compound & symmetry & functional & remark & highest phonon wavenumber at q = 0 (without LO–TO splitting) [cm-1] \\
\hline
Sn$_{4}$Pt$_{2}$Mn & R$\bar{3}$m, #166 & PBEsol & without LO-TO splitting & 247 \\
GaIrV & P$\bar{6}$2m, #189 & PBEsol & without LO-TO splitting & 299 \\
Ga$_{5}$N$_{2}$P$_{2}$As & Imm2, #44 & PBEsol & without LO-TO splitting & 496 \\
Fe$_{3}$MnHf$_{4}$ & P4/mmm, #123 & PET-OMat-S (machine-learned potential) & without LO-TO splitting & 245 \\
Sn$_{3}$ScMg$_{2}$ & Cmmm, #65 & PET-OMat-S (machine-learned potential) & without LO-TO splitting & 203 \\
Ta3W4Mo2 & P-3m1 & PBEsol & without LO-TO splitting & 221 \\
Pt$_{2}$Y$_{7}$Se$_{2}$ & Imm2, #44 & MACE-MPA-0 (machine-learned potential) & without LO-TO splitting & 164 \\
RuMoGe$_{4}$ & P2$_{1}$/m, #11 & PET-OMAD-S (machine-learned potential) & without LO-TO splitting & 288 \\
Ti5WGe2Si2 & Cmmm & PET-OMat-S (machine-learned potential) & without LO-TO splitting & 355 \\
Ni$_{3}$PtCo$_{3}$ & P6$_{3}$/m, #176 & EAM (force field) & without LO-TO splitting & 305 \\
AuPtW & P4/nmm, #129 & PBEsol & without LO-TO splitting & 219 \\
Cu$_{8}$Si & I4/mmm, #139 & PET-OMat-S (machine-learned potential) & without LO-TO splitting & 259 \\
Au$_{4}$Pd$_{2}$Ti & C2/m, #12 & PET-OMAD-S (machine-learned potential) & without LO-TO splitting & 231 \\
Bi$_{2}$La$_{3}$Te & P$\bar{3}$m1, #164 & MACE-MPA-0 (machine-learned potential) & without LO-TO splitting & 124 \\
Pt$_{5}$Y$_{4}$Ca & P4/mmm, #123 & PET-OMAD-S (machine-learned potential) & without LO-TO splitting & 222 \\
ScVB4 & P6/mmm & PBEsol & without LO-TO splitting & 864 \\
Au$_{6}$NiPd & I4/mmm, #139 & SevenNet-l3i5 (machine-learned potential) & without LO-TO splitting & 170 \\
MgCdSeTe & Cc & PET-MAD-S 1.6 (machine-learned potential) & without LO-TO splitting & 283 \\
ScMg$_{5}$Ca$_{4}$ & P4/mmm, #123 & MACE-MPA-0 (machine-learned potential) & without LO-TO splitting & 209 \\
Pt$_{2}$NbMg & P4/mmm, #123 & PET-OMat-S (machine-learned potential) & without LO-TO splitting & 298 \\
HfZrZn4 & Immm & PBEsol & without LO-TO splitting & 246 \\
BiCuSr & P$\bar{6}$m2, #187 & PET-OMAD-S (machine-learned potential) & without LO-TO splitting & 173 \\
Rh$_{3}$Zr$_{2}$Hf & Immm, #71 & PET-OMAD-S (machine-learned potential) & without LO-TO splitting & 183 \\
NiAgCu2 & R3m & MACE-MPA-0 (machine-learned potential) & without LO-TO splitting & 240 \\